Task: estimate the SCAN+rVV10 result for Rb$_{2}$TiBr$_{4}$I$_{2}$ (C2/m) (remark: doubtful: it includes the strain energy of another functional's geometry).
Answer: formation energy -1.73 eV per atom

Q: What does PET-OMAD-S (machine-learned potential) give for Sn$_{2}$Pb$_{3}$SeTe$_{4}$ (I4/mmm)?
A: The volume is 31.5 Å³ per atom.

Q: What does DFT-HSE06 give for BaMgTe$_{2}$O$_{7}$ (Ama2)?
A: The theoretical widest gap near the Fermi level is 3.813 eV and the theoretical gap between filled and empty levels is 3.813 eV.

Q: What does DFT-r2SCAN give for the (010) surface of SrPd2Sb (Pnma) (10.6 Å film)?
A: The surface energy is 1.03 J/m².

Task: estimate the GAM result for Sr$_{2}$CN$_{2}$F$_{2}$ (P$\bar{3}$m1).
Answer: mean electron effective mass 0.61 electron masses

Q: What does EV93 give for Be2Cd2SnPb3As8 (C2)?
A: The density of states within about 0.4 eV of the Fermi level is 0.104 states/eV per atom.

Q: What does DFT-r2SCAN give for CsRbPuO$_{2}$Br$_{4}$ (Cm)?
A: The theoretical band gap is 0.92 eV.

Task: estimate the HSE06+D3(BJ) result for NdOI (P4/nmm).
Answer: net magnetic moment 1.00 μB per atom

Q: What does DFT-r2SCAN give for the Ti$_{Nb}$ defect in Ta$_{2}$NbW$_{5}$ (P$\bar{4}$m2) (1 in 4)?
A: The density of states within about 0.4 eV of the Fermi level is 0.599 states/eV per atom.

Task: estimate the MACE-MPA-0 (machine-learned potential) result for the O$_{i}^{×}$ defect in CaNbSi$_{2}$O$_{7}$ (C2) (33-atom cell, from the pure elements).
Answer: formation energy -2.66 eV

Task: estimate the DFT-r2SCAN result for BaSr$_{2}$GaO$_{4}$F (I4/mcm).
Answer: theoretical widest gap near the Fermi level 4.784 eV and theoretical gap between filled and empty levels 4.784 eV

In experiments on NaTbS2 (R-3m), a = 3.989, c = 19.87 Å (α-NaFeO2 type, X-ray diffraction).
Q: What does DFT-PBEsol give for NaTbS$_{2}$ (R$\bar{3}$m)?
A: The lattice constant a is 3.953 Å and the lattice constant c is 19.71 Å.

Task: estimate the DFT-PBEsol result for Na$_{4}$Ag$_{2}$I$_{5}$Cl (C2/m).
Answer: density 4.579 g/cm³, mean distance to the nearest neighbour 2.871 Å, lattice constant a 7.697 Å, lattice constant b 12.91 Å, lattice constant c 7.704 Å and β of the conventional cell 112.1 °

Q: What does DFT-PBEsol give for CaFeO$_{2}$Cl (C2/m) (remark: not the ground state; doubtful: the moment doesn't fit the electron count, so bands are partly filled on this k-mesh)?
A: The density of states within about 0.4 eV of the Fermi level is 0.416 states/eV per atom, the spin polarisation near the Fermi level is -45.57 % and the largest spin moment on one atom is 3.062 μB.

Task: estimate the HSE06+D3(BJ) result for Zr2SSeTe2 (Pm) (remark: doubtful: it includes the strain energy of another functional's geometry).
Answer: formation energy -1.35 eV per atom

Task: estimate the TASK result for MnPd$_{2}$O$_{6}$ (P$\bar{3}$1m).
Answer: hole mass (harmonic mean over directions) 3.056 m_e and largest spin moment on one atom 3.176 μB

Q: What does mBEEF give for the (10-10) surface of Na3LaCl6 (R-3) (8.1 Å film)?
A: The theoretical band gap is 3.86 eV.

Task: estimate the r2SCAN+rVV10+SOC result for the (10$\bar{1}$0) surface of TlBr (P6$_{3}$/mmc) (11.6 Å film).
Answer: ionization potential 5.07 eV

Q: What does BEEF-vdW give for the Cu$_{i}^{×}$ defect in ordered GaAs$_{0.8}$Sb$_{0.2}$ (I$\bar{4}$m2) (30-atom cell, from the pure elements) (remark: doubtful: it includes the strain energy of another functional's geometry)?
A: The formation energy is 1.92 eV.

Task: estimate the DFT-r2SCAN result for the (100) surface of Y$_{2}$Sb (I4/mmm) (6.6 Å film).
Answer: surface energy 0.94 J/m²

Task: estimate the MACE-MPA-0 (machine-learned potential) result for Sc3Te2Se2 (C2/m).
Answer: lowest optical phonon at the zone centre (negative if imaginary) 60.66 cm⁻¹

Task: estimate the DFT (LDA) result for the (110) surface of Pd$_{7}$In$_{3}$ (C2/m) (7.8 Å film).
Answer: theoretical band gap 0.00 eV

Q: What does BEEF-vdW give for the (111) surface of francium tungsten bromide (Fr2WBr6) (No. 225) (18.5-Å-thick slab)?
A: The work function is 4.24 eV.

Q: What does r2SCAN+rVV10 give for In substituting for Zn (site 4 of 4) in Mg4Zn4S5Se3 (P3m1) (1 in 12) (remark: doubtful: it includes the strain energy of another functional's geometry)?
A: The substitution energy is 1.83 eV.

Q: What does DFT-r2SCAN give for the (11$\bar{2}$0) surface of Nb$_{2}$CSb (R$\bar{3}$m) (9.8 Å film)?
A: The density of states within about 0.2 eV of the Fermi level is 0.619 states/eV per atom.

Q: What does DFT-HSE06 give for Ir2As2TeSe (P21)?
A: The density is 11.06 g/cm³, the mean distance to the nearest neighbour is 2.479 Å, the lattice constant a is 6.059 Å, the lattice constant b is 6.061 Å, the lattice constant c is 6.061 Å and the β of the conventional cell is 90.88 °.

Task: estimate the DFT-PBEsol result for the (001) surface of AuAg (Pmma) (10.0 Å film) (remark: doubtful).
Answer: work function 5.01 eV

Q: What does rVV10 give for Ge$_{2}$PtS$_{2}$Te$_{2}$ (C2/m)?
A: The volume is 24.6 Å³ per atom.

Q: What does DFT-r2SCAN give for the V$_{Al}^{×}$ defect (site 2 of 2) in Ti$_{8}$Al$_{4}$C$_{3}$N (P2/m) (32-atom cell)?
A: The density of states within about 0.4 eV of the Fermi level is 0.491 states/eV per atom.

Task: estimate the DFT-HSE06 result for Nb$_{8}$Ge (Fmmm).
Answer: theoretical band gap 0.00 eV

Task: estimate the DFT-r2SCAN result for the (010) surface of beta-RbCO$_{2}$ (5.6 Å film).
Answer: mean distance to the nearest neighbour 1.640 Å, distance between the film's outermost nuclei 4.225 Å and shortest distance between two atoms 1.219 Å

Task: estimate the DFT-HSE06 result for a film with its surfaces parallel to the (100) planes of Sc$_{2}$Co$_{2}$Zn (about 10 Å thick (on the ordered crystal's own axes)).
Answer: theoretical band gap 0.00 eV